Relaxed structures from a DFT study of these cases:
- the Cu-Cl pair (Cu on Mo's site and Cl on Mo's site) in Mo (Im-3m); 108-site supercell
- Cu on Mo's site in Mo (Im-3m); 108-site supercell
- Cl on Mo's site in Mo (Im-3m); 108-site supercell

They can include metastable forms, forms that only their symmetry keeps from distorting, and reference structures, such as a clean host or a free molecule. Many lattices were held, and may come from another functional. Learned potentials proposed many of the starting structures, and made any amorphous part.

A supercell with Cu in place of Mo and Cl in place of Mo (1 Cl, 1 Cu and 106 Mo atoms), relaxed in r2SCAN:
108
Lattice="0 -9.4647 -9.4647 9.4647 -9.4647 0 -9.4647 -9.4647 0" pbc="T T T"
Mo -6.31 -18.927 -9.46
Mo 3.159 -18.928 -9.46
Mo 6.312 -18.926 -9.463
Mo -6.307 -15.775 -9.463
Mo 0 -15.777 -9.462
Mo 3.148 -15.769 -9.462
Mo 6.314 -15.841 -9.46
Cl -3.103 -22.708 -9.412
Mo 1.54 -23.666 -7.883
Mo -4.758 -20.496 -7.871
Mo -1.569 -20.534 -7.879
Mo 1.585 -20.506 -7.886
Mo 4.731 -20.503 -7.892
Mo -7.882 -17.354 -7.887
Mo -1.581 -17.36 -7.891
Mo 1.573 -17.355 -7.892
Mo 4.726 -17.35 -7.882
Mo -4.731 -17.346 -7.888
Mo 7.893 -17.307 -7.882
Mo -4.744 -14.195 -7.888
Mo -1.581 -14.2 -7.89
Mo 1.574 -14.202 -7.881
Mo 4.715 -14.199 -7.866
Mo -1.583 -11.032 -7.892
Mo 1.561 -11.039 -7.884
Cu -1.418 -23.744 -7.728
Mo 0.013 -22.064 -6.297
Mo -6.297 -18.941 -6.322
Mo -3.155 -18.932 -6.314
Mo -0.016 -18.944 -6.326
Mo 3.147 -18.928 -6.304
Mo 6.311 -18.928 -6.313
Mo -6.303 -15.785 -6.303
Mo -3.153 -15.777 -6.31
Mo 0.005 -15.791 -6.304
Mo 3.146 -15.775 -6.302
Mo 6.291 -15.78 -6.295
Mo -6.309 -12.625 -6.311
Mo -3.156 -12.623 -6.313
Mo -0.002 -12.626 -6.312
Mo 3.149 -12.619 -6.31
Mo 6.3 -12.592 -6.275
Mo 0.008 -9.47 -6.302
Mo 0.039 -6.347 -6.271
Mo 7.891 -14.201 -4.769
Mo -1.576 -20.506 -4.725
Mo 1.58 -20.504 -4.73
Mo -4.731 -17.356 -4.731
Mo -1.582 -17.355 -4.737
Mo 1.583 -17.356 -4.727
Mo 4.739 -17.354 -4.727
Mo -7.883 -14.189 -4.728
Mo -4.733 -14.199 -4.735
Mo -1.572 -14.202 -4.736
Mo 1.577 -14.187 -4.733
Mo 4.727 -14.202 -4.731
Mo -4.735 -11.036 -4.748
Mo -1.574 -11.039 -4.749
Mo 1.582 -11.036 -4.728
Mo 4.737 -11.045 -4.723
Mo -1.577 -7.89 -4.727
Mo 1.579 -7.885 -4.731
Mo -3.15 -18.928 -3.151
Mo 0.006 -18.928 -3.163
Mo -6.308 -15.764 -3.153
Mo -3.152 -15.769 -3.162
Mo 0.007 -15.775 -3.164
Mo 3.155 -15.783 -3.155
Mo -6.308 -12.618 -3.153
Mo -3.155 -12.584 -3.193
Mo 0 -12.619 -3.161
Mo 3.156 -12.628 -3.153
Mo 6.31 -12.622 -3.157
Mo -3.15 -9.462 -3.155
Mo 3.147 -9.461 -3.163
Mo -3.153 -6.31 -3.152
Mo -0.001 -3.16 -3.154
Mo -6.293 -9.48 -3.138
Mo -0.012 -9.476 -3.142
Mo 0.007 -6.32 -3.148
Mo -1.572 -17.35 -1.583
Mo 1.583 -17.354 -1.571
Mo -4.745 -14.173 -1.591
Mo -1.556 -14.199 -1.595
Mo 1.579 -14.202 -1.583
Mo 4.731 -14.194 -1.579
Mo -7.902 -11.036 -1.58
Mo -4.741 -11.033 -1.586
Mo -1.562 -11.031 -1.603
Mo 1.586 -11.045 -1.572
Mo 4.73 -11.033 -1.58
Mo 7.883 -11.038 -1.579
Mo -4.732 -7.882 -1.578
Mo -1.578 -7.881 -1.576
Mo 1.579 -7.891 -1.576
Mo 4.74 -7.872 -1.57
Mo -1.578 -4.73 -1.589
Mo 1.575 -4.734 -1.578
Mo 0.015 -15.78 -0.019
Mo 0.035 -12.592 -0.01
Mo 3.153 -12.622 0
Mo -3.156 -9.489 -0.002
Mo -0.005 -9.467 0
Mo 9.462 -9.463 0.001
Mo -3.154 -6.318 0.001
Mo -3.156 -3.157 -0.001
Mo -0.003 -3.158 -0.001
Mo 3.117 -3.12 0

A supercell with Cu in place of Mo and Cl in place of Mo (1 Cl, 1 Cu and 106 Mo atoms), relaxed in r2SCAN:
108
Lattice="0 -9.4647 -9.4647 9.4647 -9.4647 0 -9.4647 -9.4647 0" pbc="T T T"
Mo 0.006 -22.09 -9.459
Mo 6.323 -18.913 -9.451
Mo 9.462 -18.925 -9.46
Mo 0.003 -15.774 -9.463
Mo 3.156 -15.774 -9.463
Cu -1.596 -23.663 -7.886
Mo 1.539 -23.66 -7.889
Mo -4.733 -20.508 -7.885
Mo -1.583 -20.543 -7.892
Mo 1.582 -20.506 -7.891
Mo 4.734 -20.504 -7.882
Mo -7.889 -17.359 -7.891
Mo -4.727 -17.358 -7.892
Mo -1.577 -17.362 -7.885
Mo 1.579 -17.354 -7.887
Mo 4.729 -17.35 -7.885
Mo 7.886 -17.331 -7.897
Mo -4.734 -14.191 -7.894
Mo -1.577 -14.199 -7.885
Mo 1.59 -14.198 -7.887
Mo 4.776 -14.196 -7.888
Mo -1.581 -11.046 -7.89
Mo 1.583 -11.045 -7.89
Mo 3.153 -22.082 -6.313
Mo -0.021 -22.02 -6.304
Mo -3.155 -18.929 -6.31
Mo 0.003 -18.93 -6.309
Mo 3.155 -18.928 -6.315
Mo 6.311 -18.927 -6.311
Cl -9.076 -15.769 -6.315
Mo -6.233 -15.772 -6.313
Mo -3.153 -15.775 -6.31
Mo 0.003 -15.775 -6.309
Mo 3.16 -15.775 -6.309
Mo 6.294 -15.785 -6.3
Mo -3.155 -12.62 -6.311
Mo 0.003 -12.621 -6.31
Mo 3.156 -12.621 -6.311
Mo 6.309 -12.619 -6.304
Mo -0.028 -9.511 -6.311
Mo 3.153 -9.469 -6.313
Mo 7.886 -14.187 -4.754
Mo -1.579 -20.495 -4.729
Mo 1.58 -20.507 -4.731
Mo -4.729 -17.359 -4.725
Mo -1.577 -17.352 -4.732
Mo 1.581 -17.357 -4.728
Mo 4.727 -17.352 -4.733
Mo -7.889 -14.193 -4.726
Mo -4.727 -14.192 -4.726
Mo -1.577 -14.199 -4.722
Mo 1.579 -14.197 -4.73
Mo 4.729 -14.199 -4.734
Mo -1.581 -11.057 -4.727
Mo -4.734 -11.038 -4.732
Mo 1.584 -11.042 -4.727
Mo 4.733 -11.044 -4.734
Mo -1.584 -7.903 -4.716
Mo 1.559 -7.881 -4.738
Mo -0.001 -18.929 -3.155
Mo -3.155 -15.774 -3.156
Mo 0.003 -15.776 -3.155
Mo 3.155 -15.769 -3.156
Mo 6.311 -15.773 -3.157
Mo -6.314 -12.62 -3.155
Mo -3.16 -12.611 -3.153
Mo 0.003 -12.62 -3.154
Mo 3.164 -12.617 -3.151
Mo 6.323 -12.634 -3.172
Mo 9.462 -12.624 -3.16
Mo -6.3 -9.469 -3.151
Mo -3.143 -9.454 -3.166
Mo -0.003 -9.464 -3.155
Mo 3.148 -9.461 -3.159
Mo 3.153 -6.307 -3.151
Mo 6.306 -9.473 -3.147
Mo -0.028 -6.309 -3.109
Mo -1.579 -17.355 -1.589
Mo 1.58 -17.353 -1.578
Mo -4.733 -14.2 -1.576
Mo 1.582 -14.193 -1.578
Mo 4.734 -14.202 -1.58
Mo -7.89 -11.041 -1.579
Mo -4.726 -11.049 -1.57
Mo -1.578 -11.041 -1.579
Mo 1.571 -11.041 -1.578
Mo 4.727 -11.039 -1.58
Mo 7.888 -11.043 -1.576
Mo -4.734 -7.888 -1.582
Mo -1.581 -7.892 -1.563
Mo 1.584 -7.893 -1.578
Mo 4.733 -7.886 -1.576
Mo -1.581 -4.73 -1.573
Mo 1.583 -4.729 -1.574
Mo -1.583 -14.193 -1.541
Mo -0.021 -15.781 -0.065
Mo 3.153 -15.771 -0.002
Mo -6.306 -12.615 -0.005
Mo -3.165 -12.607 -0.012
Mo 3.151 -12.618 -0.002
Mo 6.302 -12.608 -0.012
Mo -6.314 -9.464 0
Mo -3.16 -9.467 -0.009
Mo 0.003 -9.465 0
Mo 3.164 -9.468 -0.003
Mo -3.155 -6.309 0
Mo 6.309 -6.315 -0.001
Mo 0.003 -3.152 -0.003

A supercell with Cu in place of Mo and Cl in place of Mo (1 Cl, 1 Cu and 106 Mo atoms), relaxed in r2SCAN:
108
Lattice="0 -9.4647 -9.4647 9.4647 -9.4647 0 -9.4647 -9.4647 0" pbc="T T T"
Mo 3.157 -22.086 -9.463
Mo 0.001 -18.925 -9.46
Mo -6.307 -15.772 -9.463
Mo -0.003 -15.773 -9.464
Mo -0.003 -12.621 -9.464
Mo 0.001 -9.469 -9.46
Cu -1.369 -23.662 -7.887
Mo 1.542 -23.662 -7.887
Mo -1.575 -20.556 -7.887
Mo -4.768 -20.466 -7.887
Mo 1.578 -20.508 -7.887
Mo 4.736 -20.507 -7.887
Mo -7.887 -17.351 -7.887
Mo -4.728 -17.352 -7.887
Mo -1.578 -17.367 -7.887
Mo 4.696 -17.393 -7.887
Mo 1.577 -17.347 -7.887
Mo 7.889 -17.303 -7.887
Mo -4.741 -14.197 -7.887
Mo -1.573 -14.197 -7.887
Mo 1.581 -14.197 -7.887
Cl 5.225 -14.197 -7.887
Mo -1.578 -11.028 -7.887
Mo 1.577 -11.047 -7.887
Mo 0.018 -22.063 -6.288
Mo -6.312 -18.915 -6.309
Mo -3.148 -18.933 -6.308
Mo 0.001 -18.925 -6.315
Mo 3.152 -18.944 -6.309
Mo -6.307 -15.772 -6.312
Mo -3.152 -15.776 -6.308
Mo -0.003 -15.773 -6.311
Mo 3.152 -15.792 -6.292
Mo 6.277 -15.778 -6.306
Mo -6.307 -12.622 -6.312
Mo -3.152 -12.618 -6.308
Mo -0.003 -12.621 -6.311
Mo 3.152 -12.602 -6.292
Mo 6.277 -12.616 -6.306
Mo -3.148 -9.461 -6.308
Mo 0.001 -9.469 -6.315
Mo 0.018 -6.332 -6.288
Mo 7.889 -14.197 -4.782
Mo -1.576 -20.511 -4.736
Mo 1.579 -20.497 -4.722
Mo -4.727 -17.355 -4.729
Mo -1.565 -17.357 -4.727
Mo 1.593 -17.343 -4.741
Mo 4.742 -17.347 -4.737
Mo -7.887 -14.197 -4.733
Mo -4.728 -14.197 -4.733
Mo -1.578 -14.197 -4.718
Mo 1.577 -14.197 -4.737
Mo 4.696 -14.197 -4.691
Mo 1.593 -11.051 -4.741
Mo -4.727 -11.039 -4.729
Mo -1.565 -11.037 -4.727
Mo 4.742 -11.047 -4.737
Mo -1.576 -7.883 -4.736
Mo 1.579 -7.897 -4.722
Mo -0.003 -18.929 -3.155
Mo -6.312 -15.775 -3.17
Mo -3.148 -15.776 -3.151
Mo 0.001 -15.77 -3.159
Mo -6.312 -12.619 -3.17
Mo -3.148 -12.618 -3.151
Mo 0.001 -12.625 -3.159
Mo 6.316 -12.618 -3.159
Mo -6.309 -9.465 -3.155
Mo -3.154 -9.465 -3.155
Mo -0.003 -9.465 -3.155
Mo 3.156 -9.465 -3.155
Mo 6.31 -9.465 -3.155
Mo -3.148 -6.312 -3.159
Mo 0.001 -6.305 -3.15
Mo 0.001 -3.16 -3.15
Mo 3.152 -15.775 -3.14
Mo 3.152 -12.619 -3.14
Mo 1.579 -17.362 -1.588
Mo -1.576 -17.348 -1.573
Mo -4.768 -14.197 -1.618
Mo 1.578 -14.197 -1.576
Mo 4.736 -14.197 -1.577
Mo -7.871 -11.051 -1.568
Mo -4.722 -11.047 -1.573
Mo -1.576 -11.046 -1.573
Mo 1.579 -11.032 -1.588
Mo 4.737 -11.039 -1.581
Mo 7.899 -11.037 -1.583
Mo -4.727 -7.891 -1.581
Mo -1.565 -7.893 -1.583
Mo 1.593 -7.878 -1.568
Mo 4.742 -7.883 -1.573
Mo -1.578 -4.732 -1.592
Mo 1.577 -4.732 -1.573
Mo -1.575 -14.197 -1.528
Mo 0.018 -15.796 -0.022
Mo -6.313 -12.602 -0.018
Mo -3.188 -12.616 -0.003
Mo 0.018 -12.598 -0.022
Mo -6.312 -9.45 -0.001
Mo -3.148 -9.469 -0.002
Mo 3.152 -9.479 -0.001
Mo 6.316 -9.461 -0.002
Mo -3.152 -6.311 -0.001
Mo 3.152 -6.328 -0.018
Mo 6.277 -6.313 -0.003
Mo -3.152 -3.153 -0.001

A supercell with Cu in place of Mo and Cl in place of Mo (1 Cl, 1 Cu and 106 Mo atoms), relaxed in r2SCAN:
108
Lattice="0 -9.4647 -9.4647 9.4647 -9.4647 0 -9.4647 -9.4647 0" pbc="T T T"
Mo -6.31 -18.928 -9.459
Mo -0.003 -18.93 -9.462
Mo -6.31 -15.777 -9.461
Mo 0.001 -12.622 -9.461
Cu -1.584 -23.671 -7.887
Mo 1.531 -23.664 -7.887
Mo -1.58 -20.56 -7.887
Mo -4.731 -20.507 -7.887
Mo 1.579 -20.506 -7.887
Mo 4.706 -20.548 -7.887
Mo -7.882 -17.352 -7.887
Mo -4.727 -17.351 -7.887
Mo -1.569 -17.364 -7.887
Mo 1.594 -17.353 -7.887
Cl 5.197 -17.33 -7.887
Mo 7.966 -17.299 -7.887
Mo -4.739 -14.199 -7.887
Mo -1.576 -14.198 -7.887
Mo 1.591 -14.2 -7.887
Mo 4.747 -14.153 -7.887
Mo -1.58 -11.033 -7.887
Mo 1.575 -11.041 -7.887
Mo 0.009 -22.074 -6.303
Mo 3.147 -18.952 -6.293
Mo -6.31 -18.928 -6.315
Mo -3.154 -18.93 -6.31
Mo -0.003 -18.93 -6.313
Mo -6.31 -15.777 -6.313
Mo -3.155 -15.774 -6.31
Mo -0.003 -15.776 -6.31
Mo 3.149 -15.756 -6.289
Mo 6.291 -15.777 -6.274
Mo -6.313 -12.635 -6.307
Mo -3.15 -12.618 -6.306
Mo 0.001 -12.622 -6.313
Mo 3.152 -12.608 -6.306
Mo 6.304 -12.611 -6.297
Mo -3.162 -9.465 -6.303
Mo -0.001 -9.466 -6.305
Mo 0.011 -6.314 -6.296
Mo 7.884 -14.195 -4.783
Mo -1.567 -20.51 -4.73
Mo 1.587 -20.497 -4.747
Mo -4.732 -17.355 -4.735
Mo -1.577 -17.351 -4.735
Mo 1.581 -17.356 -4.732
Mo 4.704 -17.351 -4.685
Mo -7.89 -14.188 -4.724
Mo -4.727 -14.196 -4.732
Mo -1.565 -14.191 -4.716
Mo 1.588 -14.208 -4.744
Mo 4.731 -14.2 -4.733
Mo -4.736 -11.036 -4.732
Mo -1.581 -11.042 -4.73
Mo 1.575 -11.048 -4.72
Mo 4.737 -11.044 -4.734
Mo -1.579 -7.886 -4.726
Mo 1.576 -7.887 -4.734
Mo -3.147 -18.932 -3.158
Mo -0.002 -18.926 -3.159
Mo -6.313 -15.768 -3.171
Mo -3.151 -15.771 -3.158
Mo 0.002 -15.778 -3.157
Mo -6.311 -12.622 -3.155
Mo -3.163 -12.619 -3.154
Mo -0.003 -12.62 -3.155
Mo 3.153 -12.622 -3.155
Mo 6.302 -12.619 -3.156
Mo -3.147 -9.468 -3.152
Mo -0.002 -9.461 -3.151
Mo 3.151 -9.469 -3.169
Mo -3.151 -6.306 -3.152
Mo 0.002 -6.313 -3.153
Mo -0.003 -3.156 -3.155
Mo 3.151 -15.768 -3.138
Mo -6.314 -9.469 -3.141
Mo -1.579 -17.351 -1.584
Mo 1.576 -17.351 -1.575
Mo -4.733 -14.2 -1.576
Mo 1.575 -14.188 -1.585
Mo 4.738 -14.196 -1.577
Mo -7.89 -11.048 -1.59
Mo -4.727 -11.044 -1.576
Mo -1.567 -11.046 -1.58
Mo 1.587 -11.032 -1.563
Mo 4.729 -11.036 -1.578
Mo 7.884 -11.042 -1.579
Mo -4.732 -7.89 -1.575
Mo -1.577 -7.887 -1.575
Mo 1.581 -7.891 -1.577
Mo 4.704 -7.887 -1.625
Mo -1.565 -4.726 -1.594
Mo 1.588 -4.744 -1.566
Mo -1.581 -14.195 -1.527
Mo -0.001 -18.931 -0.005
Mo -3.173 -15.777 -0.035
Mo 0.011 -15.778 -0.014
Mo -6.313 -12.608 -0.004
Mo -3.161 -12.611 -0.013
Mo 0.009 -12.609 -0.006
Mo 3.152 -12.635 -0.002
Mo -3.154 -9.465 0.001
Mo 3.147 -9.487 -0.016
Mo 6.303 -9.465 -0.007
Mo -3.155 -6.309 0
Mo -0.003 -6.312 0.001
Mo 3.149 -6.292 -0.021
Mo -3.15 -3.153 -0.004

A supercell with Cu in place of Mo and Cl in place of Mo (1 Cl, 1 Cu and 106 Mo atoms), relaxed in r2SCAN:
108
Lattice="0 -9.4647 -9.4647 9.4647 -9.4647 0 -9.4647 -9.4647 0" pbc="T T T"
Mo 3.149 -22.086 -9.463
Mo -0.007 -18.927 -9.464
Mo 3.156 -18.93 -9.459
Mo 6.312 -18.924 -9.463
Mo -6.308 -15.773 -9.46
Mo -3.153 -15.777 -9.463
Mo 0.001 -15.775 -9.459
Mo 3.153 -15.768 -9.464
Mo 0.002 -12.622 -9.463
Mo -0.001 -9.467 -9.46
Cl -2.802 -22.437 -9.112
Mo 1.538 -23.668 -7.881
Mo -4.763 -20.476 -7.867
Mo -1.588 -20.53 -7.898
Mo 1.576 -20.502 -7.88
Mo 4.728 -20.503 -7.892
Mo -7.882 -17.358 -7.891
Mo -1.575 -17.361 -7.885
Mo 1.576 -17.35 -7.893
Mo 4.727 -17.351 -7.88
Mo -4.731 -17.34 -7.887
Mo 7.893 -17.312 -7.881
Mo -4.744 -14.193 -7.891
Mo -1.577 -14.197 -7.887
Mo 1.587 -14.199 -7.885
Mo 4.755 -14.186 -7.898
Mo -1.581 -11.031 -7.891
Mo 1.565 -11.043 -7.887
Cu -1.414 -23.825 -7.724
Mo 0.017 -22.059 -6.293
Mo -6.297 -18.942 -6.327
Mo -3.154 -18.927 -6.316
Mo -0.003 -18.926 -6.313
Mo 3.153 -18.928 -6.305
Mo -6.302 -15.785 -6.299
Mo -3.149 -15.775 -6.309
Mo 0.007 -15.782 -6.302
Mo 3.152 -15.772 -6.313
Mo 6.284 -15.791 -6.293
Mo -6.308 -12.624 -6.311
Mo -3.153 -12.622 -6.307
Mo 0.001 -12.625 -6.309
Mo 3.153 -12.621 -6.316
Mo 6.294 -12.604 -6.266
Mo -3.151 -9.467 -6.311
Mo 0.011 -9.473 -6.299
Mo 0.043 -6.353 -6.267
Mo 7.893 -14.203 -4.772
Mo -1.571 -20.502 -4.734
Mo 1.581 -20.508 -4.729
Mo -4.731 -17.355 -4.729
Mo -1.584 -17.35 -4.734
Mo 1.583 -17.357 -4.727
Mo 4.734 -17.355 -4.729
Mo -7.882 -14.194 -4.727
Mo -4.731 -14.197 -4.745
Mo -1.575 -14.199 -4.723
Mo 1.576 -14.191 -4.734
Mo 4.727 -14.204 -4.734
Mo -4.735 -11.039 -4.743
Mo -1.578 -11.043 -4.745
Mo 1.581 -11.044 -4.729
Mo 4.739 -11.049 -4.727
Mo -1.581 -7.893 -4.727
Mo 1.58 -7.89 -4.729
Mo -3.149 -18.93 -3.154
Mo 0.005 -18.928 -3.157
Mo -3.154 -15.768 -3.157
Mo -0.003 -15.772 -3.158
Mo 3.153 -15.779 -3.157
Mo -6.31 -12.62 -3.155
Mo -3.169 -12.605 -3.159
Mo -0.007 -12.621 -3.157
Mo 3.156 -12.625 -3.154
Mo 6.312 -12.622 -3.16
Mo -3.155 -9.465 -3.155
Mo 3.146 -9.455 -3.164
Mo -3.151 -6.309 -3.153
Mo -0.001 -3.159 -3.153
Mo -6.297 -15.757 -3.142
Mo -6.296 -9.479 -3.141
Mo -0.017 -9.478 -3.142
Mo 0.011 -6.321 -3.147
Mo -1.571 -17.351 -1.582
Mo 1.581 -17.355 -1.576
Mo -4.763 -14.217 -1.608
Mo -1.588 -14.186 -1.555
Mo 1.576 -14.204 -1.582
Mo 4.728 -14.192 -1.581
Mo -7.898 -11.039 -1.58
Mo -4.734 -11.041 -1.579
Mo -1.558 -11.011 -1.608
Mo 1.582 -11.049 -1.571
Mo 4.729 -11.038 -1.581
Mo 7.882 -11.038 -1.581
Mo -4.735 -7.877 -1.58
Mo -1.578 -7.875 -1.577
Mo 1.581 -7.891 -1.576
Mo 4.739 -7.892 -1.571
Mo -1.581 -4.729 -1.589
Mo 1.565 -4.732 -1.577
Mo 0.017 -15.791 -0.025
Mo -6.314 -12.605 -0.015
Mo 0.044 -12.604 -0.015
Mo -6.31 -9.465 0
Mo -3.169 -9.46 -0.015
Mo 6.294 -6.354 -0.015
Mo -3.155 -3.155 0
